1. MgO(100) (clean surface), surface Mg atom (bonded to 4 O, and to O of the adsorbate; level with the adsorbate-free surface's top heavy atom; one of 3 alike) beside intact adsorbed Mo(CO)6, at a coverage of 0.71/nm²: HSE06 ΔSCF on r2SCAN+rVV10 geometries (remark: its lab check passed, but had no case like this; a bond of the surface opens) XPS chemical shift of Mg 2p3/2 from the substrate component 0.99 eV
2. hydroxylated α-Al2O3 (0001) facet with bridge-bonded OH at a surface concentration of 15.3/nm², Mg atom (bonded to 3 C, and to 3 O of the surface) of intact adsorbed MgCp2, at a coverage of 0.73/nm²: HSE06 ΔSCF on r2SCAN+rVV10 geometries (remark: not checked against measurements; partly dissociated, with a bond stretched by over 18%) Mg 2p3/2 core-level shift vs. Mg bonded to 10 C in gas-phase magnesocene -2.77 eV